DFT results

crystal & space group & theory & result \\
\hline
RuCo2Ni & P4/mmm & DFT (LDA) & electronic DOS in a window of about ±0.2 eV centered on the Fermi energy 1.537 states/eV per atom; mean Fermi velocity ⟨v$_F$⟩ 2.823 10⁵ m/s; spin polarisation near the Fermi level -1.14 %; max. atomic spin moment m$_s$ 1.010 Bohr magnetons \\
Cu2NBr & P-4m2 & optB88-vdW & electronic DOS in a window of about ±0.2 eV centered on the Fermi energy 0.584 states/eV per atom; mean Fermi velocity ⟨v$_F$⟩ 4.383 10⁵ m/s \\